P at the Co site of the Σ3 (112) symmetric tilt grain boundary about [1-10] in fluorite CoSi2, 2.89 solute atoms per nm² | r2SCAN + Landauer transport (remark: this method missed its lab check on pure metals' clean boundaries; the solute changed the boundary's structure; may not be converged) | specific resistance added to the clean boundary's 0.4 fΩ m² | specific resistance 2.10 fΩ m² | mean electron reflection probability 63.1 % | Landauer conductance per area 0.2997 ×10¹⁵ S/m²
bixbyite indium sesquioxide, In-site Mn, on the In site with 6 O neighbours at a mean 2.19 Å, net spin 3 μB at charge +1 and 4 μB at charge 0, in a metastable form at charge +1 | HISS (remark: such barriers missed their lab check, and real ones can be far lower) | Marcus capture barrier (electron capture at charge +1) 0.06 eV
the reaction SiBr2Cl* → SiBrCl* + Br* on Si-terminated HfSi(210) (axes b < c < a) | r2SCAN+rVV10//rev-vdW-DF2 (remark: the same calculation in rev-vdW-DF2 missed its lab check) | activation barrier from the adsorbed reactant 0.09 eV
single S adatom on the Al(111) surface | r2SCAN+rVV10 | distance to the nearest Al atom (at its lowest site) 2.34 Å | height above the clean surface's outermost atom (at its lowest site) 1.60 Å | magnitude of its Hirshfeld spin moment (at its lowest site) 0.00 μB | energy in the hcp hollow less that in the fcc hollow 0.331 eV
HZO (Cmmm), Hf-site In | HSE06 (remark: the host's gap may be too narrow; not checked against measurements) | transition level above valence band (+1/-1) 0.55 eV | transition level below conduction band (+1/-1) 4.81 eV
β-gallia, complex formed by Ga-site Hf and Ga-site Be, charge +1, spin 1/2, on the Ga site with 4 O at a mean 1.84 Å and the Ga site with 6 O at a mean 2.00 Å, about C1 symmetry, nucleus: Be with 4 O at 1.60 to 1.87 Å, part of the defect, 1.87 Å from the atom with the most spin | r2SCAN on HSE06 geometries | isotropic ⁹Be hyperfine coupling a 3.31 MHz | axial ⁹Be hyperfine coupling b (A∥ = a + 2b) -1.04 MHz | quadrupole coupling eQVzz/h of ⁹Be 0.90 MHz | net spin on the atom (in its Voronoi cell) -0.009 electrons
F at the Σ13 (510)[001] symmetric tilt grain boundary in bcc W, interstitial, 3.91 solute atoms per nm² | PBEsol + Landauer transport (remark: the same calculation in r2SCAN missed its lab check on pure metals' clean boundaries; may not be converged) | specific resistance added to the clean boundary's 0.974 fΩ m² | specific resistance 1.73 fΩ m² | mean electron reflection probability 62.4 % | Landauer conductance per area 0.3607 ×10¹⁵ S/m²
SiMe3(NHSiMe3) adsorbed on bare GaN(10-10), coverage 0.55 per nm², intact | r2SCAN+rVV10 (remark: at best metastable, as a reacted form is lower in r2SCAN+rVV10) | shortest bond from adsorbate N to surface Ga 2.16 Å | shortest hydrogen bond (N-H···N, from the adsorbate's H to the acceptor) 2.10 Å | largest change in Si-N bond length on adsorption 0.090 Å | largest change in N-H bond length on adsorption 0.034 Å | largest change in Si-C bond length on adsorption -0.015 Å
A-lanthanum(III) oxide, complex formed by La-site Si and O-site N, charge +1, spin 1/2, on the O site with 6 La at a mean 2.73 Å, about Cs symmetry, nucleus: O with 4 La at 2.33 to 2.41 Å, 3.0 Å from the atom with the most spin, mean of 2 alike | r2SCAN on HSE06 geometries (remark: this charge is never the stable one; in a test radical the isotropic part was over 25% off the all-electron value) | isotropic ¹⁷O hyperfine coupling a -0.30 MHz | axial ¹⁷O hyperfine coupling b (A∥ = a + 2b) -0.93 MHz
c-boron nitride, native N interstitial, charge 0, D2 but nearly D2d symmetry, local vibrational mode: the 2nd highest of 2 | HSE06 at r2SCAN's lattice (remark: may lie within the host's longitudinal optical band) | harmonic wavenumber 1383 cm-1
monoclinic hafnium dioxide (P21/c), complex formed by the Cu interstitial and Hf-site Mg, charge +2, spin 1/2, about C1 symmetry, nucleus: Cu with 4 O at 1.81 to 1.84 Å, 1 Mg at 2.49 Å and 1 Hf at 2.65 Å, part of the defect, 3.57 Å from the atom with the most spin | HSE06 (remark: transition-metal guests' couplings missed their lab check) | principal ⁶³Cu hyperfine value (smallest in size) -5.73 MHz | principal ⁶³Cu hyperfine value (middle in size) -6.70 MHz | principal ⁶³Cu hyperfine value (largest in size) -7.68 MHz | core-polarization part of the isotropic ⁶³Cu hyperfine coupling 0.50 MHz
rhombohedral perovskite lanthanum aluminum oxide, La-site Pt, in the growth that favours it most, with chemical potentials relative to the elements of 0 eV for Pt and -8.13 eV for La | r2SCAN with HSE06 band edges (remark: not checked against measurements) | formation energy with Fermi level at valence band top (charge +3) 0.19 eV | formation energy with Fermi level at valence band top (charge +2) 1.08 eV | formation energy with Fermi level at valence band top (charge +1) 1.60 eV | formation energy with Fermi level at valence band top (charge 0) 3.07 eV | formation energy with Fermi level at valence band top (charge -1) 5.68 eV | formation energy with Fermi level at valence band top (charge -2) 8.96 eV
cubic boron arsenide, Mo interstitial, neutral, 1e20 defects/cm³ | r2SCAN + T-matrix and Boltzmann transport (remark: this method missed its lab check) | lattice thermal conductivity at 300 K (with only the defect's force-constant change, as if it had no mass) 91.4 W/(m K)
R-type (parallel) bilayer GaS sliding from the AbbA BccB state to the AbbA CaaC state, under a vertical pressure of 2 GPa, sites lettered from the bottom, anions in capitals | LDA (remark: not checked against measurements) | energy of a shear domain wall (Frenkel-Kontorova model) 1.068 eV/nm | energy of a tensile domain wall (Frenkel-Kontorova model) 1.732 eV/nm | width of a tensile domain wall (Frenkel-Kontorova model) 4.69 nm
Ge-topped Si(001)-2×1 surface, otherwise adsorbate-free, band of the Ge-H stretch of GeH bonded to Ge and two Si (one mode per cell) at the reacting site after the step SiH2* → SiH* + H* (bridging neighbouring atoms of two dimers in one row (Ge and Ge)), 2.4 nm² cell | rev-vdW-DF2 (remark: not checked against measurements; the product may have lower forms) | infrared intensity (per cell, field normal to the surface) 17 km/mol
otherwise clean (110)-oriented GaSb surface, reaction In(CH3)2* → InCH3* + CH3* (decomposition of an adsorbed fragment; the group's CH3 moves to a surface Ga atom that is three or more bonds from its site, and its In atom bonds to a surface Ga atom that is bonded to its site) at two bonded surface atoms (Ga-CH3 and Sb-In(CH3)2), 1.58 nm² cell | transition-state theory on HSE06-D3(BJ)//r2SCAN+rVV10 (remark: r2SCAN+rVV10 missed its lab check on barriers; its electronic state is in doubt; the surface rearranged as it relaxed) | log10 of the rate constant of crossing the barrier in s⁻¹ (400 °C) 1.5 | log10 of the rate constant of crossing the barrier in s⁻¹ (550 °C) 3.8 | log10 of the rate constant of crossing the barrier in s⁻¹ (700 °C) 5.3
gaseous CaBr, name: calcium monobromide | binary-encounter-Bethe (BEB) theory on G0W0 levels//ωB97X-D3(BJ) (remark: this method missed its lab check) | peak total electron-impact ionization cross section 9.83 Å²
a-In-Zn-O (cation ratio In:Zn = 1:5), Zn atom (neighbours O at 1.87, 1.92, 2.11 and 2.17 Å; nearest metal Zn at 3.07 Å; 2.75 Å from the defect) at interstitial H (charge +1; as a hydroxyl; nearest metals Zn at 2.3 Å, Zn at 2.4 Å, Zn at 2.8 Å, Zn at 2.8 Å and Zn at 2.8 Å) | LAK ΔSCF on r2SCAN geometries (remark: not checked against measurements; a learned potential made the glass; without the cell's charged background, about 0.2 eV higher per unit of positive charge) | core-level Zn 2p binding-energy shift (relative to its element's mean in the defect-free film) 0.52 eV
amorphous Ga-Zn oxide (Ga:Zn = 2:1), O atom (bonded to 2 Ga and 1 Zn; 3.07 Å from the defect) at interstitial H (charge -1; as a hydroxyl; nearest metals Ga at 2.3 Å, Zn at 2.4 Å, Ga at 2.5 Å, Ga at 2.5 Å and Zn at 2.7 Å) | LAK on r2SCAN geometries (remark: such values missed their lab check; a learned potential made the glass; metals trap two of the electrons; includes a lasting rearrangement of the glass) | quadrupole coupling C_Q of ¹⁷O 5.23 MHz
gaseous MgCl(OH), name: chloro(hydroxo)magnesium | binary-encounter-Bethe (BEB) theory on Hartree-Fock orbitals with an ωB97M-V threshold (remark: this method missed its lab check) | peak total electron-impact ionization cross section 7.82 Å²
O vacancy with added H near the interface of Hf0.5Zr0.5O2/SiO2 on Si(001), 0.1 Å into the amorphous SiO2 from interface 2, the first interface of SiO2 with Hf0.5Zr0.5O2 | HSE06 (remark: one site in one model; not checked against measurements) | binding energy (positive if bound) relative to a free H atom (charge +1 before and after) 3.60 eV | binding energy (positive if bound) relative to a free H atom (Fermi level at the VBM of Si) 2.62 eV | binding energy (positive if bound) relative to a free H atom (Fermi level at mid-gap of Si) 3.18 eV | binding energy (positive if bound) relative to a free H atom (Fermi level at the CBM of Si) 3.49 eV
rutile titania (P42/mnm), Ti-site Tc, charge -1, spin 1, about D2h symmetry, nucleus: O with 3 Ti at 1.92 to 2.02 Å, 3.5 Å from the atom with the most spin, mean of 4 alike | HSE06 | principal ¹⁷O hyperfine value (smallest in size) 0.13 MHz | principal ¹⁷O hyperfine value (middle in size) 0.57 MHz | principal ¹⁷O hyperfine value (largest in size) 0.61 MHz | core-polarization part of the isotropic ¹⁷O hyperfine coupling -0.06 MHz
In-Ga-Zn oxide (amorphous, 1:1:2 metal atomic ratio), Zn atom (with a share of the trapped electrons; neighbours O at 1.91, 1.95 and 2.02 Å; nearest metal In at 2.60 Å; 2.06 Å from the defect) at an O vacancy with one H 3.1 Å away (charge -1; as H on metal; the missing O was bonded to 2 Ga and 1 Zn; the metals nearest to the vacant site are In at 1.8 Å, Zn at 2.1 Å, Ga at 2.7 Å, In at 3.0 Å and Ga at 3.1 Å) | r2SCAN (remark: not checked against measurements; a learned potential made the glass; it may ionize in a larger cell; metals trap two of the electrons, and in HSE06 such forms are almost never as stable as charge +1; without the cell's charged background, about 0.2 eV higher per unit of positive charge; with the core hole its sign may differ) | initial-state Zn 1s binding-energy shift (relative to its element's mean in the defect-free film) 0.23 eV | initial-state Zn 1s binding-energy shift (relative to the same atom without the defect) 0.43 eV
silicon vacancy near the interface between SiO2 and Si0.75Ge0.25(001) strained to the Si lattice, 7.8 Å into the Si0.75Ge0.25 from interface 1, at a site bonded to 1 Ge + 3 Si | HISS (remark: one site in one model; one charge is only metastable; the same calculation in HSE06 missed its lab check) | transition level above valence band of Si0.75Ge0.25 (+2/+1) -0.28 eV
a regular Ga-O bond near the interface of Al2O3 on Al0.25Ga0.75N(0001), 0.1 Å into the amorphous Al2O3 from interface 1, the Ga face, (0001), of Al0.25Ga0.75N against Al2O3, total charge 0, reaction: Ga-O + H2 → Ga-H + H-O | r2SCAN + harmonic transition-state theory (remark: one path at one site in one model; only H's modes are counted; no tunnelling; not checked against measurements) | kinetic isotope effect on the forward rate, hydrogen over deuterium (at 125 °C) 1.3 | kinetic isotope effect on the forward rate, hydrogen over deuterium (at 400 °C) 1.4 | kinetic isotope effect on the reverse rate, hydrogen over deuterium (at 125 °C) 1.3 | kinetic isotope effect on the reverse rate, hydrogen over deuterium (at 400 °C) 1.4
amorphous Al2O3 surface at a coverage of 7.2 OH per nm², surface O atom (bonded to H and Al, and to Zn of the adsorbate; 0.5 Å below the adsorbate-free surface's top heavy atom) beside the adsorbed product of the step O-H* + ZnEt2 → O-ZnEt* + C2H6, coverage 0.90 per nm² | r2SCAN on r2SCAN+rVV10 geometries (remark: one small patch, and a learned potential made the glass; the surface is metastable, as it has a lower form; the product may have lower forms) | Bader charge of O (ground state) -1.41 e | Bader charge of O (with the core hole, counting its charge) -0.83 e
elementary step *HN(CH3)2 → *N(CH3)2 + *H on tetragonal-phase MoSi2(110) with mixed Mo/Si termination | RPBE//rev-vdW-DF2 (remark: not checked against measurements) | reaction energy (each species adsorbed separately) 0.41 eV
scission of the Si-N bond of Si(OH)3-NHSiH3 (a Si3N4 model cluster) by OH⁻ in aqueous solution, no further explicit waters, etchant at 1 mol/L, associative path | ωB97M-V/C-PCM//B3LYP-D4 (remark: this method missed its lab check; with so few waters the separated reactants lie too high, so the etchant seems too reactive) | Gibbs energy of the reactant complex relative to the separated reactants (25 °C) -70.1 kJ/mol | Gibbs energy of the first transition state relative to the separated reactants (Si-O forms, 25 °C) -18.8 kJ/mol | Gibbs energy of the intermediate relative to the separated reactants (adduct, 25 °C) -61.3 kJ/mol | Gibbs energy of the second transition state relative to the separated reactants (Si-N breaks and H transfer, 25 °C) -10.9 kJ/mol | Gibbs energy of the product complex relative to the separated reactants (25 °C) -72.5 kJ/mol
RuAl (Pm-3m), free-standing 1.83 nm diameter [110] nanowire, 84 atoms per repeat, as Al42Ru42 | PBEsol on rescaled r2SCAN geometries (remark: not checked against measurements) | excess energy over the bulk crystal (0 K) 0.516 eV/atom | excess energy per nominal surface area (0 K) 2.87 J/m²
a-In-Zn-O (cation ratio In:Zn = 5:1), In atom (bonded to 6 O; 3.90 Å from the defect) at interstitial H (charge -1; as H on metal; nearest metals In at 1.7 Å, In at 2.5 Å, In at 3.1 Å, In at 3.3 Å and In at 3.4 Å) | LAK on r2SCAN geometries (remark: such values missed their lab check, which had only other elements; a learned potential made the glass; usually not the lowest form at this charge; includes a lasting rearrangement of the glass) | quadrupole coupling C_Q of ¹¹⁵In -295 MHz
dissociation of adsorbed CH3CHCH2 into CH3CHCH* and H* on Al-terminated Ni2Al3(10-11) | r2SCAN+rVV10//rev-vdW-DF2 (remark: not checked against measurements) | reaction energy (each species adsorbed separately) 0.36 eV
initially bare Ge(100), with buckled dimers (p(2×2)), then modified (added F: 15.6 per nm²), recoil ejection of F from the surface, kick along the outward normal to the F atom, which has 1 F-Ge bond to the surface and is outermost, 1.28 nm² cell at 0 K, one trajectory after a recoil of 6.694 eV | r2SCAN molecular dynamics | magnetic moment within the F's atomic spheres (at 6.74 fs) 0.00 μB | magnetic moment within the F's atomic spheres (at 14.52 fs) 0.00 μB | magnetic moment within the F's atomic spheres (at 23.94 fs) 0.38 μB | magnetic moment within the F's atomic spheres (at 35.11 fs) 0.55 μB | magnetic moment within the F's atomic spheres (at 47.77 fs) 0.62 μB | magnetic moment within the F's atomic spheres (at 63.93 fs) 0.64 μB